Simulation summary

| crystal | case | method | remark | harmonic wavenumber of the guest with the glass held still (highest mode) [cm-1] | harmonic wavenumber of the guest with the glass held still (2nd highest mode) [cm-1] | harmonic wavenumber of the guest with the glass held still (3rd highest mode) [cm-1] | harmonic wavenumber of the guest with the glass held still (4th highest mode) [cm-1] | harmonic wavenumber of the guest with the glass held still (5th highest mode) [cm-1] | harmonic wavenumber of the guest with the glass held still (6th highest mode) [cm-1] |
|---|---|---|---|---|---|---|---|---|---|
| a-SiO2 with a low mass density | one H2O molecule, static structure, most stable location in one simulation box, center-to-nearest-atom distance in undisturbed glass: 2.99 Å, shortest contact: H···O 2.39 Å | r2SCAN+rVV10 | the glass is a bond-switching model | 3830 | 3740 | 1610 | 360 | 310 | 260 |